Simulation summary

crystal  symmetry  functional  D$_{calc}$ [g/cm3]  decomposition energy (negative if stable) [meV per atom]  crystal binding energy relative to isolated atoms [eV/atom]  N(E$_F$) [per eV per atom]
ReCoNi$_2$  Cmcm, #63  r2SCAN  13.15  162  5.28  1.02